{"formula": "bare zinc-blende ZnS(110)", "case": "surface S atom (bonded to Zn, and to Si of the adsorbate; 1.8 Å above the adsorbate-free surface's top heavy atom) beside reacted SiCl4 (split into Cl3Si (on S and Zn) and Cl (on Zn)), coverage = 0.82/nm2", "xc": "r2SCAN ΔSCF on r2SCAN+rVV10 geometries", "remark": "its lab check passed, but had no case like this; other products may be lower", "S 2p3/2 core ionization energy (relative to the vacuum level of the surface with no adsorbate, calibrated using one experimental peak) [eV]": 166.90, "ΔE_B(S 2p3/2) relative to the substrate line [eV]": -0.19, "S 2p3/2 BE shift from the substrate line (initial-state part only) [eV]": -0.88, "final-state relaxation term in BE(S 2p3/2) − BE(substrate S 2p3/2) [eV]": 0.69}
{"formula": "In solute at the CSL-matched Cu(111)‖Ti(0001) interface", "case": "A = 0.66 nm² per solute, coincidence lattice of 4:3 surface meshes, azimuthal rotation 30°, Ti strained by -0.6% and -0.6%", "xc": "DFT (r2SCAN)", "remark": "this method missed its lab check; an idealized interface, with no sites tried inside the Ti; the conductor would break within itself first", "change in Griffith work of interfacial separation per solute atom (Rice-Wang, negative if embrittling), solute on the copper fracture surface [eV]": -1.13, "W_sep(segregated) − W_sep(clean), solute on the Cu free surface [J m⁻²]": -0.27}
{"formula": "a-ZrO2 between two TiN(001) contacts (5.2 extra O/nm²)", "case": "N atom (bonded to 5 Ti at 2.06 to 2.15 Å; 3.1 Å from the defect's centre; in the electrode's outer plane) at N on O's site (2.0 Å into the amorphous ZrO2 from the electrode's outer plane) in a stack", "xc": "PBEsol ΔSCF on r2SCAN geometries", "remark": "atoms' shifts narrowly missed their lab check; one small model of the interface", "N 1s core-level shift relative to the same atom in the defect-free structure [eV]": -0.12, "initial-state term of ΔE_B(N 1s) relative to the same atom in the defect-free model [eV]": -0.13, "screening part of the defect-induced N 1s core-level shift (same atom, with vs. without the defect) [eV]": 0.01}
{"formula": "a-Ga-Zn-O (cation ratio Ga:Zn = 5:1)", "case": "H atom (neighbours Ga at 1.52 Å (which has 3 O); nearest O at 2.31 and 2.80 Å) at an O vacancy holding two H (charge 0; as two H on metals; the missing O was bonded to 3 Ga; nearest metals Ga at 1.9 Å, Ga at 2.1 Å, Ga at 2.6 Å, Ga at 3.0 Å and Ga at 3.4 Å)", "xc": "DFT (r2SCAN)", "remark": "such values missed their lab check, which had only other elements; a learned potential made the glass", "C_Q(²H) [MHz]": 0.087, "EFG asymmetry parameter η": 0.07}
{"formula": "wurtzite zinc(II) oxide", "case": "Li–Na complex (Li_Zn–Na_Zn), ground-state structure at each charge state q", "xc": "HSEsol", "remark": "the pair may not be bound; its two charges lie on unlike sites or axes; not checked against measurements", "(-1/-2) level relative to the valence band maximum [eV]": 0.98, "pressure derivative of the (-1/-2) level position above the valence-band maximum [meV/GPa]": -6, "pressure coefficient of the depth of the (-1/-2) charge transition level below the conduction band edge [meV/GPa]": 21}
{"formula": "α-cristobalite SiO2(101) with 4.9 single silanols per nm²", "case": "reaction O-Ni(EtCp)* + H2O → O-Ni(OH)* + EtCpH (co-reactant's ligand exchange; following O-H* + Ni(EtCp)2 → O-Ni(EtCp)* + EtCpH; the grafted Ni is bonded to one O and one OH of the surface), 1.63 nm² cell", "xc": "transition-state theory on HSE06-D3(BJ)//r2SCAN+rVV10", "remark": "r2SCAN+rVV10 missed its lab check on barriers; a lower path may exist; the products lie above the transition state", "log₁₀ of the first-order rate constant for reaction from the adsorbed state, in s⁻¹, at 300 °C": 3.3, "log₁₀ of the first-order rate constant for reaction from the adsorbed state, in s⁻¹, at 400 °C": 4.7}
{"formula": "titanium silicocarbide", "sg": "#194", "case": "O at an interstitial site (O_i), O pushes one C aside and takes its lattice position, O2 atmosphere at 1 bar, barring compound formation", "xc": "RPBE on rescaled r2SCAN geometries", "remark": "not checked against measurements; the lowest interstitial has a host atom off its site, which may take a high barrier to reach; beyond the dilute limit, so only a formal value", "log₁₀ solubility of O (O/host atomic ratio) at 100 °C": 23.6, "log₁₀ solubility of O (O/host atomic ratio) at 400 °C": 11.1, "log₁₀ solubility of O (O/host atomic ratio) at 800 °C": 5.3}
{"formula": "an O vacancy holding one H in amorphous In2O3 (in cells of 150 atoms)", "xc": "hybrid DFT (HSE06)", "remark": "a learned potential made the glass; not checked against measurements; only 5 of 12 sites gave a value; in r2SCAN it would probably ionise first at some sites", "SD over sites of the lowest one-hop barrier from H on a metal to a hydroxyl, charge state +1 [eV]": 0.31}
{"formula": "the transition state of the gas-phase insertion SiCl(CH3)3 + SiHCl → CH3Si(CH3)2SiHCl2", "case": "singlet path", "xc": "ωB97X-D3(BJ)", "Si-Cl distance (breaking bond) [Å]": 2.36, "Mayer bond order of the breaking Si–Cl bond": 0.58, "Si···Si distance (forming bond) [Å]": 2.63, "Mayer bond index of the incipient Si–Si bond": 0.53, "interatomic distance R(Si-Cl) of the incipient bond [Å]": 2.29, "Mayer bond order of the forming Si-Cl bond": 0.69}
{"formula": "zircon-type hafnium orthosilicate", "case": "B–F complex (B_Si–F_O), charge +1, spin 1/2, about Cs symmetry, nucleus: O with 1 B at 1.43 Å and 2 Hf at 2.38 to 2.50 Å, with the most spin", "xc": "DD-PBE0 on HSE06 geometries", "¹⁷O isotropic hyperfine coupling constant [MHz]": -56.8, "A_dip(¹⁷O) (A∥ = A_iso + 2A_dip) [MHz]": -126, "¹⁷O quadrupolar coupling constant C_Q [MHz]": -12.2, "atomic spin population (Voronoi partitioning) [electrons]": 0.817}
{"formula": "non-polar orthorhombic (Pbcn) HfO2 with S on 1.56% of the anion sites", "case": "stress-free, Hf32O63S cell", "xc": "HSE06 on r2SCAN+rVV10 geometries", "remark": "not checked against measurements", "top of the occupied states relative to that of the polar Pca2_1 phase, anion-aligned [eV]": -0.36, "lowest unoccupied level relative to that of the polar Pca21 phase, aligned at the anions [eV]": 0.01}
{"formula": "non-crystalline Ga2O3", "case": "H atom (of a hydroxyl; nearest O at 0.976 and 2.17 Å; its O has Ga at 1.88 Å (which has 4 O), Ga at 1.94 Å (5 O)) at interstitial H (charge +1; as a hydroxyl; nearest metals Ga at 2.4 Å, Ga at 2.5 Å, Ga at 3.0 Å, Ga at 3.1 Å and Ga at 3.2 Å)", "xc": "HSE06 on r2SCAN geometries", "remark": "such values missed their lab check, which had only other elements; a learned potential made the glass", "C_Q(²H) [MHz]": 0.264, "EFG asymmetry parameter η": 0.09}
{"formula": "reaction Cu(CH3)* + H* → Cu* + CH4* on Al/Cu-terminated η2-CuAl(001) (axes b < c < a)", "xc": "harmonic transition-state theory on RPBE//rev-vdW-DF2", "remark": "a lower minimum lies just before the saddle", "common logarithm of the rate constant of the forward reaction in s⁻¹ per site, at 200 °C and unit coverages": 2.7, "common logarithm of the rate constant of the forward reaction in s⁻¹ per site, at 300 °C and unit coverages": 4.7, "common logarithm of the rate constant of the forward reaction in s⁻¹ per site, at 400 °C and unit coverages": 6.0}
{"formula": "gaseous InH(NMe2)2", "case": "name: bis(dimethylamido)hydridoindium", "xc": "G0W0@ωB97X-D3(BJ)//ωB97X-D3(BJ)", "remark": "not checked against measurements", "BE of occupied level 14 (levels counted from the highest, degeneracies grouped) [eV]": 22.5, "BE of occupied level 15 (levels counted from the highest, degeneracies grouped) [eV]": 22.6, "BE of occupied level 16 (levels counted from the highest, degeneracies grouped) [eV]": 24.1, "BE of occupied level 17 (levels counted from the highest, degeneracies grouped) [eV]": 24.1, "BE of occupied level 18 (levels counted from the highest, degeneracies grouped) [eV]": 27.1}
{"formula": "α-gallium(III) nitride", "case": "As–B complex (As_N–B_Ga), charge +1, Cs symmetry, atom: the defect's B, with 3 N and 1 As as neighbours", "xc": "DFT (r2SCAN)", "single-atom spring constant k_max along the stiffest direction with all other atoms clamped [eV/Å²]": 19.0, "second-largest eigenvalue of the single-atom Hessian (all other atoms frozen) [eV/Å²]": 18.5, "minimum principal value of the onsite force-constant tensor Φ_ii (all other atoms clamped) [eV/Å²]": 13.1}
{"formula": "layered hexagonal (held flat) AlN with Li on 4.17% of the cation sites and Hf on 8.33% of the cation sites", "case": "stress-free, one quasi-random Al42Hf4Li2N48 cell", "xc": "HSE06 on r2SCAN+rVV10 geometries", "remark": "not checked against measurements", "valence-band maximum relative to that of the wurtzite phase, aligned at the anions [eV]": 0.50, "shift of the conduction band minimum from its wurtzite-phase value, referenced to the anions [eV]": -0.26}